Computed values

Formula  Symmetry  Case  Theory  Remark  Result
hydroxyl-terminated β-Ga$_2$O$_3$(010), 5.8 terminal OH and 5.8 bridging OH per nm²  -  reaction O-GaCl2* + H2O → O-GaCl(OH)* + HCl (co-reactant's ligand exchange; following O-H* + GaCl3 → O-GaCl2* + HCl; the grafted Ga is bonded to one O and two OH of the surface), in-plane supercell area 1.37 nm²  r2SCAN+rVV10  the saddle may be that of another motion  ΔE$_{ZPE}$ of the intrinsic activation barrier (adsorbed state → TS) -0.04 eV; zero-point correction to E$_{TS}$, with the separated reactants as the zero of energy 0.09 eV
bare (0001)-oriented cobalt surface  -  surface Co atom (bonded to 9 Co, and to N of the adsorbate; 0.2 Å above the adsorbate-free surface's top heavy atom; one of 2 alike) beside intact adsorbed benzotriazole, adsorbed at an areal density of 1.19/nm²  r2SCAN+rVV10  -  shortest Co-Co bond distance 2.43 Å; max. Co-Co bond distance 2.53 Å; d(Co–N_ads) 2.08 Å
diamond cubic elemental silicon  Fd$\bar{3}$m  Be at a substitutional site (Be$_{\mathrm{Si}}$), charge -1, spin 1/2, about Cs symmetry, nucleus: Be with 4 Si at 2.20 to 2.33 Å, part of the defect, 2.33 Å from the atom with the most spin  PBEsol on HSE06 geometries  probably depends on the cell's size  ⁹Be isotropic hyperfine interaction constant a -1.14 MHz; axial component b of the beryllium-9 hyperfine tensor (A∥ = A$_{iso}$ + 2b) -1.00 MHz; ⁹Be quadrupole coupling constant 0.49 MHz; integrated spin magnetization in the atom's Voronoi volume 0.071 electrons
Al(CH3)2 adsorbed on Al/Sc-terminated Al3Sc(111) precovered with 5.2 I per nm²  -  1.16 nm² cell  r2SCAN+rVV10//rev-vdW-DF2  the same calculation in rev-vdW-DF2 missed its lab check on clean surfaces; the layer rearranges into a higher form than its reference, and a lower one may exist  formation energy relative to Al(s), CH$_4$(g) and H$_2$(g) 0.67 eV; change in adsorption energy relative to the clean surface (positive = weaker binding) 0.34 eV
gaseous AlCl2(iPr-amd)⁻  -  doublet, anion of: dichloro(N,N'-diisopropylacetamidinato)aluminium  ωB97X-D3(BJ)  the ion is at best metastable  nitrogen–aluminum–nitrogen angle 75 °
AlN (10$\bar{1}$0) face with all top aluminum sites singly occupied by NH$_2$ and all top nitrogen sites singly occupied by hydrogen  -  surface N atom (bonded to 2 H and Al, and to Ti of the adsorbate; 0.1 Å above the adsorbate-free surface's top heavy atom; one of 2 alike) beside intact adsorbed TiCl4, adsorbed at an areal density of 1.08/nm²  r2SCAN ΔSCF on r2SCAN+rVV10 geometries  its lab check passed, but had no case like this  binding energy E$_b$ of the nitrogen 1s level with respect to the vacuum level of the surface without adsorbates (calibrated to one measured line) 402.52 eV; binding energy offset of the nitrogen 1s photoemission peak from the substrate's own peak 1.65 eV; initial-state contribution to the N 1s core-level shift relative to the substrate peak 0.90 eV; ΔBE_final(N 1s) vs. substrate peak 0.75 eV
In-Ga-O in the amorphous phase (In:Ga at. ratio 1:5)  -  Ga atom (bonded to 5 O; to 4 O without the defect; 2.29 Å from the defect) at interstitial H (charge -1; as a hydroxyl; nearest metals Ga at 2.3 Å, Ga at 2.7 Å, Ga at 2.7 Å, Ga at 2.7 Å and In at 2.8 Å)  HSE06 on r2SCAN geometries  such values missed their lab check; a learned potential made the glass; metals trap two of the electrons, and in HSE06 such forms are almost never as stable as charge +1; includes a lasting rearrangement of the glass  quadrupole interaction constant C_Q of the ⁷¹Ga nucleus 9.5 MHz
Ga-site vacancy with H added, near the interface of SiO$_2$ on the polar faces of GaN  -  3.3 Å deep in GaN, interface 1, Ga-face (0001) GaN/SiO$_2$  HSE06  one site in one model  net spin magnetic moment in charge state -1 1 Bohr magnetons; nearest-neighbor distance of the H atom, to N, charge state -1 1.025 Å; IAO partial charge on H (charge state -1) 0.32 e; Hirshfeld spin on the main spin-bearing atom, N, q = -1 0.75 Bohr magnetons
bare Ge(100), with buckled dimers (p(2×2))  -  N atom (in C6H18N3Sn; bonded to 2 C and Sn, and to Ge of the surface; one of 2 alike) of reacted Sn(NMe2)4 (split into C6H18N3Sn (on Ge) and C2H6N (on Ge)), coverage 0.78 per nm²  r2SCAN+rVV10  other products may be lower  distance from N to its nearest bonded C neighbour 1.47 Å; maximum N–C bond length 1.48 Å; bond length d(N-Sn) 2.35 Å; interatomic distance of the N-Ge bond (adsorbate to substrate) 1.99 Å; height h above the top non-H atom of the adsorbate-free slab 1.3 Å
aqueous conversion of [Co(C2H7O7P2)(H2O)4]²⁺ (octahedral, singlet, ligand bound by 2 phosphoryl O, protonated at alcohol O and phosphoryl O ×3) to [Co(C2H7O7P2)(H2O)5]²⁺ (octahedral, quintet, ligand bound by 1 phosphoryl O, protonated at phosphoryl O ×4)  -  balanced by liquid water; ligand, in any protonation state: 1-hydroxyethane-1,1-diphosphonate  LC-ωPBE-D3(BJ)/SMD//B3LYP-D4 with no outer waters  not checked against measurements  standard Gibbs energy change at 25 °C 33.4 kJ/mol
a single P adatom on Rh(110)  -  -  r2SCAN+rVV10  not checked against measurements; the slab's magnetism may be an artefact  adsorption energy referenced to the isolated gas-phase atom (negative if bound) -6.139 eV
(101)-oriented alpha-cristobalite SiO$_2$ with 4.9 Q3 Si-OH surface sites per nm²  -  band of the bend of OH bonded to B and Hf (mixed with the bend of OH bonded to Hf and Si; the lower in wavenumber of 2 such; one mode per cell) at the reacting site after the step B-O-H* + HfCl4 → B-O-HfCl3* + HCl (earlier: BCl3 binds at O-H and loses Cl as HCl, then H2O replaces the grafted group's Cl with OH, releasing HCl (twice)), 1.6 nm² per periodic cell  r2SCAN+rVV10  the product may have lower forms  assigned motion's contribution to the vibrational band 63 %
solid Zr2(C6H15NSi)2(NMe2)4 (C6H15NSi has SMILES CC[Si]([N-2])(CC)CC)  -  molecular solid, space group: P21/c, formula units per primitive cell: 2, packing: hypothetical, from the Ti analog  r2SCAN+rVV10//rev-vdW-DF2  the same calculation in rev-vdW-DF2 missed its lab check on differences between like compounds; melting and decomposition are ignored  log10 of the 25 °C saturation vapor pressure in Pa -7.4; log10 of the 150 °C saturation vapor pressure in Pa 0.2; log10 of the 200 °C saturation vapor pressure in Pa 2.1; log10 of the 250 °C saturation vapor pressure in Pa 3.6; sublimation temperature at 1 Torr vapor pressure 475 K
In-Ga-O in the amorphous phase (In:Ga at. ratio 1:2)  -  O atom (bonded to 3 Ga; 3.39 Å from the defect) at interstitial H (charge +1; as a hydroxyl; nearest metals Ga at 2.4 Å, Ga at 2.5 Å, In at 3.0 Å, Ga at 3.2 Å and Ga at 3.3 Å)  r²SCAN  not checked against measurements; a learned potential made the glass; includes a lasting rearrangement of the glass; without the cell's charged background, about 0.2 eV higher per unit of positive charge; with the core hole its sign may differ  O 1s binding energy shift in the initial-state approximation, relative to the O mean in the pristine film 0.23 eV; O 1s BE shift (initial state only, same atom, defective minus pristine) 0.02 eV
Mn substituting for Si at the (011) twin boundary in MnP-type NiSi  -  3.01 solute atoms per nm²  r²SCAN  the solute's site lies off the boundary plane; the solute changed the boundary's structure  shortest Mn-Ni contact 2.42 Å; shortest Mn-Si contact 2.67 Å; Bader charge q$_B$ of the Mn impurity 0.81 e; solute-induced expansion normal to the boundary (relative to the clean boundary) 0.09 Å; magnetic moment of the Mn solute 3.92 Bohr magnetons
bare GaN(000$\bar{1}$)-2×2 surface with Ga adatoms  -  reaction PH3(g) → PH2* + H* (dissociative adsorption; PH2 goes to the Ga adatom and H to the N rest atom) at an adatom and the nearest rest atom (bare Ga and bare N), in-plane supercell area 1.05 nm²  RPBE//r2SCAN+rVV10  not checked against measurements  overall reaction energy, from the separated reactants to the product -2.79 eV
β-ZrF4(100) with one added ZrF4 unit  -  reaction Zr(CH3COO)3* + F* + CH3COOH(g) → Zr(CH3COO)4* + HF(g) at the added Zr atom (originally bonded to 6 F), 1.54 nm² cell  RPBE//r2SCAN+rVV10  not checked against measurements; a state may be metastable; crowded by its periodic images  ligand uptake energy (negative = exothermic) 0.80 eV
bare (111)-oriented iridium surface  -  ordered monolayer of the carboxylic acid C7H6O2 (R-COOH → RCOO* + ½ H2, R = phenyl), molecular coverage 5.24 nm⁻², 2 per periodic cell  r2SCAN+rVV10 on rev-vdW-DF2 geometries  not checked against measurements; a thicker slab probably binds a little more strongly  monolayer formation energy per molecule from the uncoated substrate and the vapor (negative values favorable) -1.30 eV
bromellite (beryllium monoxide)  -  W incorporated on the Be sublattice (W$_{\mathrm{Be}}$)  HSE06  spin-orbit coupling matters here, and is left out; less sure for a partly filled d or f shell; the host's gap may be too narrow  trap level E$_t$ − E$_v$ (0/+) 5.66 eV; donor ionization energy (0/+) 3.91 eV; acceptor ionization energy (-/0) 7.11 eV; trap depth E$_c$ − E$_t$ (-/0) 2.45 eV; trap level E$_t$ − E$_v$ (2-/-) 7.73 eV; trap depth E$_c$ − E$_t$ (2-/-) 1.84 eV
InAlP2  P-4m2  interstitial Ta  DD-RSH-CAM  a lower state may be missing; spin-orbit coupling matters here, and is left out; less sure for a partly filled d or f shell; a charge may not be stable; this method missed its lab check  acceptor ionization energy (-/0) 2.27 eV; trap depth E$_c$ − E$_t$ (-/0) 0.10 eV
pristine Al(100) after an uptake of 0.8 F atoms nm⁻²  -  recoil ejection of AlF from the surface, kick along the outward normal to the group AlF as a whole with ligands that it shared with its neighbours, which has 8 Al-Al and 1 F-Al bonds to the surface and whose Al lies 1.16 Å below the highest atom, 1.27 nm² cell at 0 K  r2SCAN molecular dynamics  not checked against measurements  outward translational energy of desorbed AlF (estimated, 3.124 eV recoil) 0.01 eV; outward translational energy of desorbed AlF (estimated, 4.238 eV recoil) 1.29 eV
free-standing ($\bar{1}$11) slab of monoclinic (P21/c) HfO$_2$ with 6 cation layers  -  2 Hf of the second cation layer replaced by Sm, with 1 O vacancy, per 44 Å² cell, no adsorbates  r2SCAN+rVV10  not checked against measurements; includes a move of the O vacancy to the surface  mean doping-induced bond-vector change in cation layer 1 from the dopant-side face 0.80 Å; mean doping-induced bond-vector change in cation layer 2 from the dopant-side face 0.55 Å; mean doping-induced bond-vector change in cation layer 3 from the dopant-side face 0.22 Å; mean doping-induced bond-vector change in cation layer 4 from the dopant-side face 0.11 Å; mean doping-induced bond-vector change in cation layer 5 from the dopant-side face 0.06 Å; mean doping-induced bond-vector change in cation layer 6 from the dopant-side face 0.04 Å
zincblende Si$_{0.5}$Ge$_{0.5}$  F$\bar{4}$3m  Y incorporated on the Si sublattice (Y$_{\mathrm{Si}}$), an ordered alloy, charge 0, spin 1/2, about Cs symmetry, nucleus: Si with 4 Ge at 2.37 to 2.42 Å, 2.37 Å from the atom with the most spin, mean of 2 alike  HSE06  sensitive to the k-mesh; the isotropic part lacks core polarization  weakest principal silicon-29 hyperfine coupling -13.7 MHz; middle principal silicon-29 HFC value by magnitude -15.4 MHz; silicon-29 hyperfine interaction along the principal axis of strongest coupling -21.9 MHz
(Be, Ti)-codoped w-AlN with Be on 4.17% and Ti on 4.17% of cation sites  -  no applied stress, one SQS realization with cell contents Al$_{44}$Be$_2$Ti$_2$N$_{48}$, uniformly poled (one domain)  LDA  not checked against measurements  piezoelectric coefficient e$_{33}$ 1.72 C/m2; piezoelectric coefficient e$_{31}$ -0.62 C/m2; piezoelectric coefficient e$_{15}$ -0.31 C/m2; e$_{31}$,eff of a substrate-clamped thin film -1.20 C/m2
monoclinic ZrO2  P21/c  Mg on Zr's site next to Nb on Zr's site, charge -2, spin 1/2, about C1 symmetry, nucleus: Nb with 7 O at 1.99 to 2.28 Å, part of the defect and with the most spin  HSE06  transition-metal guests' couplings missed their lab check; much of the isotropic part may be the PAW potential's error; the PAW potential put a test molecule's isotropic part far off; the orbital term is left out, and may be large  smallest-magnitude ⁹³Nb A-tensor eigenvalue -39.0 MHz; ⁹³Nb principal hyperfine coupling constant of intermediate magnitude -292 MHz; principal component of A(⁹³Nb) with the largest absolute value -404 MHz; core-polarisation (CP) term in the isotropic HFCC of niobium-93 -48.3 MHz
gaseous BEt3  -  name: triethylborane  binary-encounter-Bethe (BEB) theory on G0W0 levels//ωB97X-D3(BJ)  this method missed its lab check  σ$_{max}$ (total electron-impact ionization) 20.6 Å²
reaction Ir(cyclo[CCHCHCHCH])* → Ir* + cyclo[CCHCHCHCH]* on Si-terminated IrSi(011) (axes b < a < c) precovered with 15.3 Si per nm²  -  slab cell with a surface area of 1.57 nm²  r2SCAN+rVV10//rev-vdW-DF2  the same calculation in rev-vdW-DF2 missed its lab check on clean surfaces' barriers; an adsorbed state may be short-lived; the saddle has no imaginary mode on a rigid slab; the layer is metastable  activation energy from the adsorbed reactant 1.43 eV
In-Ga-Zn oxide (amorphous, 1:3:2 metal atomic ratio)  -  O atom (neighbours Ga at 1.92 Å (which has 4 O), Ga at 1.94 Å (4 O), Zn at 2.01 Å (3 O), Zn at 2.07 Å (4 O); 3.51 Å from the defect) at an O vacancy holding one H (charge +1; as H on metal; the missing O was bonded to 1 Ga and 3 Zn; nearest metals Zn at 1.9 Å, Zn at 1.9 Å, Ga at 2.4 Å, Zn at 3.0 Å and Ga at 3.4 Å)  r²SCAN  not checked against measurements; a learned potential made the glass; without the cell's charged background, about 0.2 eV higher per unit of positive charge; with the core hole its sign may differ  O 1s binding energy shift in the initial-state approximation, relative to the O mean in the pristine film 0.93 eV; O 1s BE shift (initial state only, same atom, defective minus pristine) 0.89 eV
Al$_3$Ni$_2$  P$\bar{3}$m1  Ir incorporated on the Al sublattice (Ir$_{\mathrm{Al}}$), lowest-energy inequivalent site  optB86b-vdW on r2SCAN geometries  not checked against measurements  Ir impurity formation energy, referenced to bulk Ir and bulk Al 1.29 eV
amorphous In-Zn oxide (In:Zn = 5:1)  -  11 O atoms (those within 4 Å of the defect) at interstitial H (charge -1; as H on metal; nearest metals In at 1.9 Å, In at 2.0 Å, In at 2.9 Å, Zn at 3.1 Å and Zn at 3.4 Å)  r²SCAN  not checked against measurements; a learned potential made the glass; usually not the lowest form at this charge; without the cell's charged background, about 0.2 eV higher per unit of positive charge  mean O 1s ΔBE (initial state, same atoms, defective minus defect-free) -0.11 eV
zinc-blende InSb  F-43m  Sr on In's site  r2SCAN+rVV10  -  Bader charge of the Sr atom in charge state +1 1.42 e; Bader charge of the Sr atom in charge state -1 1.36 e
TiN/o-Hf$_{0.5}$Zr$_{0.5}$O$_2$/TiN stack in short circuit ((001)-oriented Pca2_1 film, Ti-terminated (111) electrodes)  -  8 cation planes thick, ordered alloy, rock-salt TiN strained to fit the film, abrupt single-domain model, polarization counted from cubic fluorite, with 1/2 O removed and 1/2 N added for each outermost cation at its top interface, polarized away from the top interface  LDA on r2SCAN+rVV10 geometries  not checked against measurements; the film became distorted at an interface  out-of-plane electric field E$_z$ inside the film (negative if antiparallel to P) -3.6 MV/cm